Calculated properties

## a free-standing (-111) film of 5 cation layers cut from monoclinic (P21/c) Hf0.5Zr0.5O2, Hf and Zr in alternate planes, with 3 NH3 taken up on each face per 44 Å² cell
r2SCAN+rVV10 results
remark: not checked against measurements
longitudinal surface stress along the 6.73 Å edge of the surface cell (negative if compressive): 0.76 N/m
surface stress perpendicular to the 6.73 Å cell edge (tensile positive): 0.48 N/m
magnitude of the surface shear stress along the 6.73 Å cell edge: 0.18 N/m